Calculated properties

At the r²SCAN+rVV10 level, the etch step (*Ge)(*GeH)2Ge• + HF(g) → (*Ge)(*GeH)2GeF + H(g) (the dangling bond taking F from HF) on Ge(110) with one H bonded to every outermost Ge atom (surface area of 1.36 nm² per cell) shows a bond length of the newly formed Ge–F bond in the product state of 1.77 Å.

At the r2SCAN meta-GGA level, the oxygen vacancy neighboring a carbon atom occupying an oxygen lattice site in monoclinic HfO2 (P21/c) (at O sites with 4 Hf neighbors (average 2.20 Å) and 4 Hf neighbors (average 2.20 Å), spin moment 1 μB in the -1 charge state and 0 μB in the -2 charge state, with the -1 charge state in a metastable structure) (remark: the host also self-traps holes; such values missed their lab check) shows a luminescence band width at 0 K for capture of a hole by the defect with charge -2 of 0.46 eV.

At the GGA-PBEsol level, the band of the C-C stretch of CH3 bonded to C (mixed with the rock of CH3 bonded to C; the 2nd highest in wavenumber of 3 such; one mode per cell) at the reacting site after the step O-H* + Mo(NtBu)2(NMe2)2 → O-Mo(NtBu)2(NMe2)* + HNMe2 on α-cristobalite SiO2(101) with 4.9 single silanols per nm² (1.6 nm² cell) (remark: not checked against measurements; the product may have lower forms) shows an infrared band strength per cell for out-of-plane polarisation of 15 km/mol.

At the HSE06 hybrid DFT level, an iridium atom occupying an aluminum lattice site in sapphire (Al2O3) (charge +1, spin 1/2, about C3 symmetry, nucleus: Ir with 6 O at 1.97 to 1.99 Å, part of the defect and with the most spin) (remark: transition-metal guests' couplings missed their lab check; much of the isotropic part may be the PAW potential's error; the PAW potential made test molecules' isotropic parts too large; the orbital term is left out, and may be large; the isotropic part lacks core polarization; in a test radical the isotropic part was over 25% off the all-electron value) shows a smallest-magnitude principal component of the Ir-193 HFC tensor of -30.3 MHz, an intermediate-magnitude principal value of the ¹⁹³Ir hyperfine tensor of -98.5 MHz and a ¹⁹³Ir A-tensor principal component of greatest magnitude of -98.5 MHz.

According to r2SCAN meta-GGA, a regular Si–O bond near the SiO2/4H-SiC interface on the polar faces, model 3 (0.2 Å into the amorphous SiO2 from interface 1, the Si face, (0001), of 4H-SiC against SiO2, total charge 0, reaction: Si-O + HF → Si-F + H-O) (remark: one path at one site in one model; not checked against measurements) has an EIS − E(site⁰) − E(HF, gas) of -0.19 eV, an ETS relative to neutral site + HF(g) of 0.56 eV and a final-state energy relative to the isolated neutral site and gas-phase HF of -1.04 eV.

According to r2SCAN meta-GGA, P on Si's site next to interstitial O in beta-Si3N4 (P63/m) (net spin 1 μB at charge 0 and 0 μB at charge -1) (remark: it has rearranged away from the named sites; such barriers missed their lab check, and real ones can be far lower) has a classical barrier to electron trapping by the defect in charge state 0, from configuration-coordinate curves of 2.35 eV and a ΔEb for h⁺ capture (Marcus), initial charge state -1 of 0.02 eV.

At the LAK on r²SCAN geometries level, an In atom (with a share of the trapped electrons; neighbours O at 2.10, 2.13, 2.25 and 2.35 Å; nearest metal Ga at 2.65 Å; 1.73 Å from the defect) at an O vacancy with one H 2.6 Å away (charge -1; as H on metal; the missing O was bonded to 1 In, 1 Ga and 2 Zn; the metals nearest to the vacant site are Ga at 1.6 Å, In at 1.7 Å, Zn at 2.2 Å, Zn at 2.3 Å and Zn at 3.6 Å) in amorphous In-Ga-Zn oxide (In:Ga:Zn = 2:1:1) (remark: such values missed their lab check, which had only other elements; a learned potential made the glass; metals trap two of the electrons, and in HSE06 such forms are almost never as stable as charge +1; the sign means little, as η is near 1) shows a ¹¹⁵In quadrupolar coupling constant C_Q of -258 MHz and an asymmetry parameter of the nuclear quadrupole interaction of 0.89.

At the level of a mean-field microkinetic model on optB88-vdW//rev-vdW-DF2 (worse than guessing on published processes), Ir growth on Ir(211) by thermal ALD with the Ir(C2H4)2(acac)–O3–H2 pulsing sequence (doses: 10 Pa for 2 s then 100 Pa for 10 s then 100 Pa for 10 s, with 5 s purges, acac: acetylacetonate) (remark: this model missed its lab check; every site acts as a step edge in the model; the model has no sink for the precursor's carbon, so any that stays limits growth; no growth of Ir; that may be false, as this functional puts deposition too far uphill) shows a net growth per cycle (GPC) of Ir at 100 °C of 0.00 atoms/nm².

According to rev-vdW-DF2, the band of the symmetric C-H stretch of CH3 bonded to Si (3 modes per cell) at the reacting site after the step O-H* + SiMe3(NMe2) → O-SiMe3* + HNMe2 on hydroxylated hexagonal La2O3(0001), with 10.0 OH per nm² (1.2 nm² cell) (remark: one of several forms of this termination; the product may have lower forms) has a d_avg of the bonds involved in the stretching mode of 1.105 Å.

According to rev-vdW-DF2, the reaction Al(MeCp)(CH3)2* → Al(CH3)2* + (MeCp)* on Al-terminated D023-ZrAl3(110) (remark: this method puts whole depositions too far uphill) has a reaction energy for separately adsorbed reactants and products of -0.20 eV.

At the DFT-LDA level, rock salt Zn0.67Mg0.33O with Ga on 8.33% of the cation sites and compensating vacancies on 4.17% of the cation sites (stress-free, one quasi-random Zn26Mg16Ga4O48 cell) (remark: the same calculation in r2SCAN+rVV10 missed its lab check) shows a ΔE relative to wurtzite of -8.1 meV per formula unit.

According to rev-vdW-DF2, Cu(111) with subsurface interstitial N (3 N* per cell, areal density 5.9 nm⁻², weakest-binding one moved to its minimum-energy site in the first 2.15 Å under the surface, other N* staying adsorbed) (remark: this atom moved to a lower site on the surface, so it may no longer be the most weakly bound; metastable, as a structure with a displaced host atom lies lower) has a N height above the topmost atoms of the clean surface of -0.36 Å, a distance between N and the closest Cu atom of 1.85 Å, a d(N–N) to the nearest other atom of the adlayer of 3.68 Å and a Bader net atomic charge Q(N) of -1.05 e.